DFT results

face-centered cubic Ru by DFT-PBE → theoretical density 12.15 g cm⁻³, mean NN distance 2.693 angstrom, a-axis length 3.809 angstrom, average distance between Ru and its 12 nearest neighbours 2.693 angstrom [expt.: Ru (P63/mmc): density 12.2 g/cm³ (at STP)]
Ti2HfSiS8 (Pmma), 2 + 2 superlattice by DFT-PBEsol → theoretical density 4.037 g cm⁻³, mean NN distance 2.358 angstrom, a-axis length 8.233 angstrom, unit cell dimension b 3.411 angstrom, lattice constant c 16.37 angstrom, average distance between Hf and its 6 nearest neighbours 2.477 angstrom
ordered Zn0.5Cd0.5Te (P-4m2) by DFT-PBEsol → theoretical density 5.805 g cm⁻³, mean NN distance 2.685 angstrom, a-axis length 4.429 angstrom, lattice constant c 6.315 angstrom, average distance between Zn and its 4 nearest neighbours 2.648 angstrom
MnFeNi2Ge2 (P-6m2), 2 + 2 superlattice by DFT-PBE → theoretical density 8.294 g cm⁻³, mean NN distance 2.426 angstrom, a-axis length 4.077 angstrom, lattice constant c 10.39 angstrom, average distance between Fe and its 14 nearest neighbours 2.665 angstrom, average distance between Mn and its 14 nearest neighbours 2.685 angstrom
Y2CF (R-3m) by DFT-PBEsol → theoretical density 5.517 g cm⁻³, mean NN distance 2.463 angstrom, a-axis length 3.548 angstrom, lattice constant c 17.30 angstrom, average distance between Y and its 6 nearest neighbours 2.508 angstrom
TiNbCo2Pt2Al2 (Pmmm), 2/2 SL by DFT-r2SCAN → theoretical density 10.41 g cm⁻³, mean NN distance 2.627 angstrom, a-axis length 3.643 angstrom, unit cell dimension b 3.786 angstrom, lattice constant c 16.25 angstrom, average distance between Ti and its 12 nearest neighbours 2.695 angstrom
WMoP2SbAs (Cm), 1 + 1 superlattice by DFT-r2SCAN → theoretical density 8.698 g cm⁻³, mean NN distance 2.424 angstrom, a-axis length 11.84 angstrom, unit cell dimension b 3.216 angstrom, lattice constant c 5.400 angstrom, β (conventional cell) 92.16 degrees
V2NbCN2 (Amm2) by DFT-r2SCAN → theoretical density 6.493 g cm⁻³, mean NN distance 2.036 angstrom, a-axis length 2.731 angstrom, unit cell dimension b 8.800 angstrom, lattice constant c 4.997 angstrom, average distance between V and its 6 nearest neighbours 2.052 angstrom
antiperovskite Mn3GaC by DFT-PBEsol → theoretical density 7.687 g cm⁻³, mean NN distance 2.037 angstrom, a-axis length 3.762 angstrom, average distance between Ga and its 12 nearest neighbours 2.660 angstrom [expt.: a = 3.898 Å (cubic perovskite, X-ray diffraction)]
YTiC4 (Pmmm) by DFT-PBEsol → theoretical density 5.501 g cm⁻³, mean NN distance 1.843 angstrom, a-axis length 2.672 angstrom, unit cell dimension b 3.430 angstrom, lattice constant c 6.087 angstrom, average distance between Ti and its 12 nearest neighbours 2.299 angstrom
RuPtIr2Co2 (Pm), 2 + 2 superlattice by DFT (LDA) → theoretical density 17.24 g cm⁻³, mean NN distance 2.521 angstrom, a-axis length 6.318 angstrom, unit cell dimension b 2.646 angstrom, lattice constant c 9.202 angstrom, β (conventional cell) 90.05 degrees
ZrHfTiPdSi4 (Pm), 2/2 SL by DFT-PBEsol → theoretical density 7.017 g cm⁻³, mean NN distance 2.513 angstrom, a-axis length 5.103 angstrom, unit cell dimension b 3.723 angstrom, lattice constant c 13.37 angstrom, β (conventional cell) 91.87 degrees